First-principles data

Q: What does r2SCAN+SOC give for Hf8TeSeS2 (space group Imm2, orthorhombic) (remark: doubtful: it includes the strain energy of another functional's geometry)?
A: The energy of mixing from Hf4SeS and Hf4TeS in the P-6m2 structure is 13.42 meV/atom.